DFT results

Formula & Symmetry & Case & Method & Remark & Result & expt. \\
\hline
Ge$_{2}$N$_{4}$Si (010) surface & P2$_{1}$/m & 6.0-Å-thick slab & MACE-MPA-0 (machine-learned potential) & - & E$_{surf}$ 1.9 J m⁻² & - \\
4H-elemental silver (0001) surface & - & 16.9-Å-thick slab & MACE-MPA-0 (machine-learned potential) & - & E$_{surf}$ 0.7 J m⁻² & Ag (Fm-3m): mean surface energy 1.14 J/m² \\
Ge$_{3}$Si$_{2}$Sn (100) surface & I$\bar{4}$m2 & hydrogen-terminated film, 8.1 Å thick & GGA-PBE & - & electron affinity 3.5 eV & - \\
NbS$_{2}$Se$_{2}$W & P3m1 & neutral Se-on-W antisite defect, 24-atom supercell, referenced to the pure elements & SevenNet-0 (machine-learned potential) & doubtful: it includes the strain energy of another functional's geometry & E$_{f}$ 4.4 eV & - \\
ScAlO$_{3}$ (scandium aluminate) & C2/m & (001) facet, 19.2-Å-thick slab & SevenNet-0 (machine-learned potential) & - & E$_{surf}$ 0.9 J m⁻² & - \\
ordered GaTe$_{0.25}$Se$_{0.5}$S$_{0.25}$ & P3m1 & Ga-site Sn (site 1 of 4), doped with 6.25% tin & PBE+D3(BJ) & - & cell length a 3.847 Å; c 15.81 Å; avg. dopant–NN distance (4 neighbors) 2.657 Å; ΔV$_{atom}$/V$_{atom}$ 0.967 % & - \\
Br$_{5}$ClCrTi & - & two-dimensional structure & GGA-PBEsol & - & average nearest-neighbor distance 2.451 Å; thickness d from the bottommost to the topmost atom 2.954 Å; cell length a 6.331 Å; unit-cell parameter b 6.370 Å; mean interatomic distance between chlorine and its 2 nearest neighbouring atoms 2.368 Å; mean interatomic distance between bromine and its 2 nearest neighbouring atoms 2.520 Å & - \\
Al$_{4}$C$_{5}$Hf$_{2}$ & R$\bar{3}$m & Al-site In (site 1 of 2), doped with 8.33% indium & GGA-PBE & - & cell length a 3.344 Å; c 41.45 Å; avg. dopant–NN distance (4 neighbors) 2.248 Å; ΔV$_{atom}$/V$_{atom}$ 1.993 % & - \\